{"compound": "aqueous cleavage of the Si-Si bond of SiH(OSiH3)(SiH3)-SiH3 (a cluster model of silicon's native oxide) by acid hydrolysis with H3O⁺", "system": "3 further explicit waters, etchant at 1 mol/L, direct path with no adduct", "method": "r2SCAN-D4/SMD//B3LYP-D4", "remark": "this method missed its lab check; probably too high, as the hydronium must stay beside the bond", "Gibbs energy of activation at 25 °C taken as the largest increase from the reactants or any preceding minimum [kJ mol⁻¹]": 156.1, "log10 k (Eyring, per bond, k in s⁻¹, 25 °C, 1 M etchant)": -14.6}
{"compound": "H2O2-mediated oxidation of the Si-Si bond of SiH3-SiH3 (cluster model for Si) in water", "system": "1 further explicit water, etchant at 1 mol/L, one-step oxidation", "method": "ωB97M-V/SMD//B3LYP-D4", "remark": "this method missed its lab check", "Gibbs energy of activation at 25 °C taken as the largest increase from the reactants or any preceding minimum [kJ mol⁻¹]": 135.2, "log10 k (Eyring, per bond, k in s⁻¹, 25 °C, 1 M etchant)": -10.9, "log k2 (Eyring, per bond, k2 in M⁻¹ s⁻¹, 25 °C, infinite dilution)": -10.9}
{"compound": "aqueous HF-assisted peracetic acid oxidation of the Si-Si bond of Si(SiH3)2F-SiH3, a cluster model for silicon", "system": "3 further explicit waters, etchant at 1 mol/L, its parts already together, multistep oxidation", "method": "r2SCAN-D4/SMD//B3LYP-D4", "remark": "this method missed its lab check", "Gibbs energy of activation at 25 °C taken as the largest increase from the reactants or any preceding minimum [kJ mol⁻¹]": 39.0, "log₁₀(k_TST/s⁻¹) per bond (25 °C, [preassociated etchant] = 1 M)": 6.0}
{"compound": "aqueous Sn-O scission with HF2⁻ as the etching species (SnF3-OSn(OH)3 cluster for SnO2)", "system": "3 further explicit waters, etchant at 1 mol/L, a path on which the metal first binds the new group", "method": "r2SCAN-D4/SMD//B3LYP-D4", "remark": "this method missed its lab check; the metal has fewer neighbors than in many solids, so may react far more easily than its film; the metal may hold too few waters; ωB97M-V's barriers on metals are below measured ones; forms with a further bridge, which can be much lower, were left out", "Gibbs energy of activation at 25 °C taken as the largest increase from the reactants or any preceding minimum [kJ mol⁻¹]": 80.2, "log10 k (Eyring, per bond, k in s⁻¹, 25 °C, 1 M etchant)": -1.2}
{"compound": "Si–N bond cleavage in Si(OH)3-NHSi(OH)3 (a silicon nitride cluster model) by OH⁻ with N(CH3)4⁺ in aqueous solution", "system": "3 further explicit waters, etchant at 1 mol/L, its parts already together, associative path", "method": "ωB97M-V/SMD//B3LYP-D4", "remark": "this method missed its lab check; ωB97M-V's Si-N barriers are far below those from measured etch rates", "Gibbs energy of activation at 25 °C taken as the largest increase from the reactants or any preceding minimum [kJ mol⁻¹]": 55.3, "log₁₀(k_TST/s⁻¹) per bond (25 °C, [preassociated etchant] = 1 M)": 3.1}
{"compound": "H2F3⁻-mediated Si–N bond breaking in the Si(NHSiH3)(NH2)2-NH2 cluster model of silicon nitride in water", "system": "3 further explicit waters, etchant at 1 mol/L, associative path", "method": "PBE0-D3(BJ)/SMD//B3LYP-D4", "remark": "this method missed its lab check; ωB97M-V's Si-N barriers are far below those from measured etch rates", "Gibbs energy of activation at 25 °C taken as the largest increase from the reactants or any preceding minimum [kJ mol⁻¹]": 29.4, "log10 k (Eyring, per bond, k in s⁻¹, 25 °C, 1 M etchant)": 7.6}
{"compound": "Si-Si bond breaking in SiH2-Si by OH⁻/N(CH3)4⁺ in water, edge site, ten-atom Si cage with H termination, (100)-face cluster model", "system": "3 further explicit waters, etchant at 1 mol/L, its parts already together, associative path", "method": "r2SCAN-D4/SMD//B3LYP-D4", "remark": "this method missed its lab check", "Gibbs energy of activation at 25 °C taken as the largest increase from the reactants or any preceding minimum [kJ mol⁻¹]": 45.1, "log₁₀(k_TST/s⁻¹) per bond (25 °C, [preassociated etchant] = 1 M)": 4.9}
{"compound": "hydrolytic Si–O bond cleavage in the aluminum silicate cluster Si(OH)3-OAl(OH)2(H2O) with aqueous H3O⁺ as the acid", "system": "3 further explicit waters, etchant at 1 mol/L, associative path", "method": "PBE0-D3(BJ)/SMD//B3LYP-D4", "remark": "this method missed its lab check; the metal has fewer neighbors than in many solids, so may react far more easily than its film; the metal may hold too few waters; forms with a further bridge, which can be much lower, were left out", "Gibbs energy of activation at 25 °C taken as the largest increase from the reactants or any preceding minimum [kJ mol⁻¹]": 70.6, "log10 k (Eyring, per bond, k in s⁻¹, 25 °C, 1 M etchant)": 0.4}
{"compound": "aqueous reaction Sc(OH)2(H2O)-OSi(OH)3 + F⁻ (Sc–O cleavage, Sc silicate cluster model)", "system": "3 further explicit waters, etchant at 1 mol/L, an alternative to the lowest path found, a path on which the metal first binds the new group", "method": "LC-ωPBE-D3(BJ)/SMD//B3LYP-D4", "remark": "this method missed its lab check; the metal has fewer neighbors than in many solids, so may react far more easily than its film; the metal may hold too few waters; ωB97M-V's barriers on metals are below measured ones; forms with a further bridge, which can be much lower, were left out", "Gibbs energy of activation at 25 °C taken as the largest increase from the reactants or any preceding minimum [kJ mol⁻¹]": 49.4}
{"compound": "water attack facilitated by H3PO4(aq) on the SiN_x model cluster Si(NH2)3-N(SiH3)2 with rupture of the Si–N bond", "system": "3 further explicit waters, etchant at 1 mol/L, associative path", "method": "ωB97M-V/SMD//B3LYP-D4", "remark": "this method missed its lab check; probably overstates the barrier, as another protonated group would leave first; another of the molecules may react from a side branch more easily; ωB97M-V's Si-N barriers are far below those from measured etch rates", "Gibbs energy of activation at 25 °C taken as the largest increase from the reactants or any preceding minimum [kJ mol⁻¹]": 62.4, "log10 k (Eyring, per bond, k in s⁻¹, 25 °C, 1 M etchant)": 1.9}
{"compound": "Si-O bond rupture in Si(OH)3-OH induced by OH⁻ in aqueous solution", "system": "no further explicit waters, etchant at 1 mol/L, associative path", "method": "r2SCAN-D4/SMD//B3LYP-D4", "remark": "this method missed its lab check; with so few waters the barrier may be far off", "Gibbs energy of activation at 25 °C taken as the largest increase from the reactants or any preceding minimum [kJ mol⁻¹]": 57.7, "log10 k (Eyring, per bond, k in s⁻¹, 25 °C, 1 M etchant)": 2.7}
{"compound": "aqueous Sn-O scission with OH⁻ as the etching species (SnF3-OSn(OH)3 cluster for SnO2)", "system": "3 further explicit waters, etchant at 1 mol/L, hydrolysis", "method": "LC-ωPBE-D3(BJ)/SMD//B3LYP-D4", "remark": "this method missed its lab check; the metal has fewer neighbors than in many solids, so may react far more easily than its film; the metal may hold too few waters; ωB97M-V's barriers on metals are below measured ones; forms with a further bridge, which can be much lower, were left out", "Gibbs energy of activation at 25 °C taken as the largest increase from the reactants or any preceding minimum [kJ mol⁻¹]": 73.2, "log10 k (Eyring, per bond, k in s⁻¹, 25 °C, 1 M etchant)": 0.0}
{"compound": "aqueous WO2(OH)-OWO2OH + H3PO4 reaction (W–O cleavage, WO3 cluster model)", "system": "1 further explicit water, etchant at 1 mol/L, an alternative to the lowest path found, a path on which the metal first binds the new group", "method": "LC-ωPBE-D3(BJ)/SMD//B3LYP-D4", "remark": "this method missed its lab check; the metal has fewer neighbors than in many solids, so may react far more easily than its film; the metal may hold too few waters; ωB97M-V's barriers on metals are below measured ones; forms with a further bridge, which can be much lower, were left out", "Gibbs energy of activation at 25 °C taken as the largest increase from the reactants or any preceding minimum [kJ mol⁻¹]": 44.1}
{"compound": "Si-Si bond oxidation by H2O2 in water (silicon cluster model Si(SiH3)(OH)2-SiH3)", "system": "1 further explicit water, etchant at 1 mol/L, an alternative to the lowest path found, one-step oxidation", "method": "DLPNO-CCSD(T)/CBS//B3LYP-D4 plus ωB97M-V/SMD solvation", "remark": "this method missed its lab check", "Gibbs energy of activation at 25 °C taken as the largest increase from the reactants or any preceding minimum [kJ mol⁻¹]": 104.4}
{"compound": "peracetic-acid-mediated oxidation of the Si-Si bond of Si(OH)3-Si(SiH3)2GeH3 (cluster model for SiGe) in water", "system": "3 further explicit waters, etchant at 1 mol/L, multistep oxidation", "method": "ωB97M-V/SMD//B3LYP-D4", "remark": "this method missed its lab check", "Gibbs energy of activation at 25 °C taken as the largest increase from the reactants or any preceding minimum [kJ mol⁻¹]": 68.5, "log10 k (Eyring, per bond, k in s⁻¹, 25 °C, 1 M etchant)": 0.8, "log k2 (Eyring, per bond, k2 in M⁻¹ s⁻¹, 25 °C, infinite dilution)": 0.8}
{"compound": "Si–H bond breaking in the silicon cluster model Si(SiH3)2(OH)–H by the OH⁻ anion and N(CH3)4⁺ cation in aqueous solution", "system": "3 further explicit waters, etchant at 1 mol/L, its parts already together, an alternative to the lowest path found, associative path", "method": "PBE0-D3(BJ)/SMD//B3LYP-D4", "remark": "this method missed its lab check", "Gibbs energy of activation at 25 °C taken as the largest increase from the reactants or any preceding minimum [kJ mol⁻¹]": 60.8}
{"compound": "aqueous SiF3-OSi(OH)3 + HF reaction (Si–O cleavage, SiO2 cluster model)", "system": "1 further explicit water, etchant at 1 mol/L, an alternative to the lowest path found, associative path", "method": "ωB97M-V/SMD//B3LYP-D4", "remark": "this method missed its lab check; a structure keeps a stray imaginary mode", "Gibbs energy of activation at 25 °C taken as the largest increase from the reactants or any preceding minimum [kJ mol⁻¹]": 43.9}
{"compound": "aqueous-phase Si–N bond breaking by HF in silicon nitride modeled by the SiF3-N(SiH3)2 cluster", "system": "no further explicit waters, etchant at 1 mol/L, associative path", "method": "ωB97M-V/C-PCM//B3LYP-D4", "remark": "this method missed its lab check; ωB97M-V's Si-N barriers are far below those from measured etch rates", "Gibbs energy of activation at 25 °C taken as the largest increase from the reactants or any preceding minimum [kJ mol⁻¹]": 99.4, "log10 k (Eyring, per bond, k in s⁻¹, 25 °C, 1 M etchant)": -4.6}
{"compound": "hydrolytic Si–Si scission of SiF3-Si(SiH3)(GeH3)2, a cluster model for SiGe, in water", "system": "3 further explicit waters, in pure water, associative path", "method": "PBE0-D3(BJ)/SMD//B3LYP-D4", "remark": "this method missed its lab check", "Gibbs energy of activation at 25 °C taken as the largest increase from the reactants or any preceding minimum [kJ mol⁻¹]": 71.3, "log10 of the Eyring rate constant per bond (s⁻¹) in pure water at 25 °C": 0.3}
{"compound": "aqueous-phase hydrolysis of the Si-O linkage by water in the Si(OSiH3)(OH)2-OH cluster representing SiO2", "system": "3 further explicit waters, in pure water, associative path", "method": "DLPNO-CCSD(T)/CBS//B3LYP-D4 plus ωB97M-V/SMD solvation", "remark": "this method missed its lab check", "Gibbs energy of activation at 25 °C taken as the largest increase from the reactants or any preceding minimum [kJ mol⁻¹]": 94.7, "log10 of the Eyring rate constant per bond (s⁻¹) in pure water at 25 °C": -3.8}
{"compound": "aqueous cleavage of the Ga-O bond of Ga(OH)2(H2O)-OSn(OH)3 (a cluster model of an oxide of In, Ga, Zn or Sn, such as IGZO or ITO) by HF with H3O⁺", "system": "3 further explicit waters, etchant at 1 mol/L, its parts already together, a path on which the metal first binds the new group", "method": "LC-ωPBE-D3(BJ)/SMD//B3LYP-D4", "remark": "this method missed its lab check; the metal has fewer neighbors than in many solids, so may react far more easily than its film; the metal may hold too few waters; ωB97M-V's barriers on metals are below measured ones; forms with a further bridge, which can be much lower, were left out", "Gibbs energy of activation at 25 °C taken as the largest increase from the reactants or any preceding minimum [kJ mol⁻¹]": 49.9, "log₁₀(k_TST/s⁻¹) per bond (25 °C, [preassociated etchant] = 1 M)": 4.0}
{"compound": "the aqueous cleavage of the Si-P bond of SiF3-PH2 (a cluster model of phosphorus-doped silicon) by OH⁻", "system": "3 further explicit waters, etchant at 1 mol/L, associative path", "method": "DLPNO-CCSD(T)/CBS//B3LYP-D4 plus ωB97M-V/SMD solvation", "remark": "this method missed its lab check", "Gibbs energy of activation at 25 °C taken as the largest increase from the reactants or any preceding minimum [kJ mol⁻¹]": 52.3, "log10 k (Eyring, per bond, k in s⁻¹, 25 °C, 1 M etchant)": 3.6}
{"compound": "aqueous cleavage of the Si-Sb bond of SiH2(OH)-SbH2 (a cluster model of antimony-doped silicon) by F⁻ with NH4⁺", "system": "3 further explicit waters, etchant at 1 mol/L, its parts already together, associative path", "method": "ωB97M-V/C-PCM//B3LYP-D4", "remark": "this method missed its lab check; the vibrations don't confirm a saddle", "Gibbs energy of activation at 25 °C taken as the largest increase from the reactants or any preceding minimum [kJ mol⁻¹]": 38.3, "log₁₀(k_TST/s⁻¹) per bond (25 °C, [preassociated etchant] = 1 M)": 6.1}
{"compound": "the aqueous cleavage of the Si-Si bond of Si(OH)F-Si on an edge of a ten-atom cage cut from silicon and capped with H, as on a (100) face (a cluster model of silicon) by F⁻ with NH4⁺", "system": "3 further explicit waters, etchant at 1 mol/L, its parts already together, associative path", "method": "ωB97M-V/SMD//B3LYP-D4", "remark": "this method missed its lab check", "Gibbs energy of activation at 25 °C taken as the largest increase from the reactants or any preceding minimum [kJ mol⁻¹]": 25.1, "log₁₀(k_TST/s⁻¹) per bond (25 °C, [preassociated etchant] = 1 M)": 8.4}
{"compound": "aqueous cleavage of the Sn-O bond of Sn(CH3)(OH)2-OSn(OH)2CH3 (a cluster model of a tin-oxo resist) by water (helped by NH3)", "system": "3 further explicit waters, etchant at 1 mol/L, hydrolysis", "method": "ωB97M-V/SMD//B3LYP-D4", "remark": "this method missed its lab check; the metal has fewer neighbors than in many solids, so may react far more easily than its film; the metal may hold too few waters; ωB97M-V's barriers on metals are below measured ones; forms with a further bridge, which can be much lower, were left out", "Gibbs energy of activation at 25 °C taken as the largest increase from the reactants or any preceding minimum [kJ mol⁻¹]": 33.3, "log10 k (Eyring, per bond, k in s⁻¹, 25 °C, 1 M etchant)": 7.0}
{"compound": "Si-Si bond oxidation by H2O2 in water (silicon cluster model Si(SiH3)2(OH)-SiH3)", "system": "4 further explicit waters, etchant at 1 mol/L, an alternative to the lowest path found, multistep oxidation", "method": "ωB97M-V/SMD//B3LYP-D4", "remark": "this method missed its lab check", "Gibbs energy of activation at 25 °C taken as the largest increase from the reactants or any preceding minimum [kJ mol⁻¹]": 92.2}
{"compound": "aqueous Si-O scission with OH⁻ as the etching species (Si(OSiH3)(OH)2-OSiH3 cluster for SiO2)", "system": "1 further explicit water, etchant at 1 mol/L, associative path", "method": "ωB97M-V/C-PCM//B3LYP-D4", "remark": "this method missed its lab check; with so few waters the barrier may be far off", "Gibbs energy of activation at 25 °C taken as the largest increase from the reactants or any preceding minimum [kJ mol⁻¹]": 46.6, "log10 k (Eyring, per bond, k in s⁻¹, 25 °C, 1 M etchant)": 4.6}
{"compound": "wet chemical oxidation of the Ge-Si bond in SiGe (cluster model Ge(OH)F2-SiH3) by aqueous H2O2", "system": "3 further explicit waters, etchant at 1 mol/L, an alternative to the lowest path found, multistep oxidation", "method": "r2SCAN-D4/SMD//B3LYP-D4", "remark": "this method missed its lab check; rough, as a constrained structure stands in for a saddle; ωB97M-V's barriers for Ge and SiGe are far above those from measured etch rates", "Gibbs energy of activation at 25 °C taken as the largest increase from the reactants or any preceding minimum [kJ mol⁻¹]": 34.4}
{"compound": "NH3-assisted hydrolysis of the Si–Si bond in the silicon cluster model SiHF2-SiH3 in aqueous solution", "system": "3 further explicit waters, etchant at 1 mol/L, an alternative to the lowest path found, associative path", "method": "LC-ωPBE-D3(BJ)/SMD//B3LYP-D4", "remark": "this method missed its lab check", "Gibbs energy of activation at 25 °C taken as the largest increase from the reactants or any preceding minimum [kJ mol⁻¹]": 74.8}
{"compound": "Si-O bond breaking by HF in the water-solvated Si(CH3)(OH)2-OSiH3 cluster model of a low-permittivity organosilicate", "system": "4 further explicit waters, etchant at 1 mol/L, associative path", "method": "LC-ωPBE-D3(BJ)/SMD//B3LYP-D4", "remark": "this method missed its lab check", "Gibbs energy of activation at 25 °C taken as the largest increase from the reactants or any preceding minimum [kJ mol⁻¹]": 71.2, "log10 k (Eyring, per bond, k in s⁻¹, 25 °C, 1 M etchant)": 0.3}
{"compound": "Si-C cleavage by HF2⁻(aq) in SiF3-CH2Si(OH)3 (cluster model for SiC or SiCO)", "system": "3 further explicit waters, etchant at 1 mol/L, associative path", "method": "r2SCAN-D4/SMD//B3LYP-D4", "remark": "this method missed its lab check", "Gibbs energy of activation at 25 °C taken as the largest increase from the reactants or any preceding minimum [kJ mol⁻¹]": 92.9, "log10 k (Eyring, per bond, k in s⁻¹, 25 °C, 1 M etchant)": -3.5}
{"compound": "the aqueous cleavage of the Si-O bond of Si(C2H5)(CH3)2-OSiH3 (a cluster model of a silylated oxide or low-k film) by acid hydrolysis with H3O⁺", "system": "3 further explicit waters, etchant at 1 mol/L, direct path with no adduct", "method": "ωB97M-V/C-PCM//B3LYP-D4", "remark": "this method missed its lab check; probably too high, as the hydronium must stay beside the bond", "Gibbs energy of activation at 25 °C taken as the largest increase from the reactants or any preceding minimum [kJ mol⁻¹]": 103.7, "log10 k (Eyring, per bond, k in s⁻¹, 25 °C, 1 M etchant)": -5.4}